First-principles data

We ran r2SCAN on Mo2Mn4Ga3C3 in C2/c and found that its states at the Fermi level is 0.37 per eV per atom.
We ran r2SCAN on orthorhombic Ti₃B₄ in Immm and found that its states at the Fermi level is 0.30 per eV per atom.
When cubic Zn₁₂Al₁₇ in I4̄3m is calculated with r2SCAN, the states at the Fermi level is 0.30 per eV per atom.
We ran r2SCAN on Fr2KAm2Si4O14 in Cmmm and found that its states at the Fermi level is 0.033 per eV per atom.
We ran r2SCAN on orthorhombic VZn₅ in Cmmm and found that its states at the Fermi level is 0.31 per eV per atom.
When orthorhombic InGa₁₄Sn in Amm2 is calculated with r2SCAN, the states at the Fermi level is 0.36 per eV per atom.
We ran r2SCAN on tetragonal MgZr₂Ga₂ in P4/mbm and found that its states at the Fermi level is 0.32 per eV per atom.
When tetragonal TlSr₂CaCu₂O₇ in P4/mmm is calculated with r2SCAN, the states at the Fermi level is 0.15 per eV per atom.
We ran r2SCAN on tetragonal Ti₂NiB₂ in P4/mbm and found that its states at the Fermi level is 0.55 per eV per atom.
We ran r2SCAN on orthorhombic PdGa₆ in Cmcm and found that its states at the Fermi level is 0.29 per eV per atom.
When monoclinic La₂Au in C2/m is calculated with r2SCAN, the states at the Fermi level is 0.83 per eV per atom.
When tetragonal MoNiAu₂ in P4mm is calculated with r2SCAN, the states at the Fermi level is 0.69 per eV per atom.
When tetragonal SrCuAuP in P4/nmm is calculated with r2SCAN, the states at the Fermi level is 0.38 per eV per atom.
We ran r2SCAN on orthorhombic Cu₂AgGa₂ in Cmmm and found that its states at the Fermi level is 0.25 per eV per atom.
When tetragonal WMoGe₄ in P4/mmm is calculated with r2SCAN, the states at the Fermi level is 0.17 per eV per atom.
When monoclinic ScHf₃V₈ in Cm is calculated with r2SCAN, the states at the Fermi level is 1.15 per eV per atom.
When Ni3Sn2 in Pnma is calculated with r2SCAN, the states at the Fermi level is 0.58 per eV per atom.
We ran r2SCAN on tetragonal ScPd₇As₂ in I4/mmm and found that its states at the Fermi level is 0.40 per eV per atom.
When rhombohedral Mg₂RhGe in R3m is calculated with r2SCAN, the states at the Fermi level is 0.26 per eV per atom.
When orthorhombic BaPdIn₂ in Cmcm is calculated with r2SCAN, the states at the Fermi level is 0.43 per eV per atom.
We ran r2SCAN on Nb3Zn3N in Fd-3m and found that its states at the Fermi level is 0.58 per eV per atom.
We ran r2SCAN on hexagonal La₅MgAl₃ in P6₃/mcm and found that its states at the Fermi level is 1.00 per eV per atom.
We ran r2SCAN on monoclinic Sr₃AlGe₃ in C2/m and found that its states at the Fermi level is 0.22 per eV per atom.
We ran r2SCAN on orthorhombic La₂Rh₃Au₄ in Fmmm and found that its states at the Fermi level is 0.58 per eV per atom.
When orthorhombic CaRhGe₂ in Cmcm is calculated with r2SCAN, the states at the Fermi level is 0.42 per eV per atom.
We ran r2SCAN on monoclinic ScHf₂TiN₄ in P2/m and found that its states at the Fermi level is 0.30 per eV per atom.
We ran r2SCAN on tetragonal MgPtAuZn in I4̄m2 and found that its states at the Fermi level is 0.38 per eV per atom.
When orthorhombic LaCo₃ in Pmmn is calculated with r2SCAN, the states at the Fermi level is 0.57 per eV per atom.
When CaLa2Mg2 in Cmcm is calculated with r2SCAN, the states at the Fermi level is 1.00 per eV per atom.
When tetragonal TiNb₅Sn₂ in P4̄m2 is calculated with r2SCAN, the states at the Fermi level is 1.31 per eV per atom.
When tetragonal ScFe₂Si₂ in I4/mmm is calculated with r2SCAN, the states at the Fermi level is 0.35 per eV per atom.
When orthorhombic UFe₂B₆ in Immm is calculated with r2SCAN, the states at the Fermi level is 0.53 per eV per atom.